Simulation summary

- iPr-amd adsorbed on Al-terminated NiAl(100), iPr-amd: N,N'-diisopropylacetamidinate: rev-vdW-DF2 shortest bond from adsorbate N to surface Al 1.95 Å, longest C-C bond length within the adsorbate 1.53 Å, longest C-N bond length within the adsorbate 1.49 Å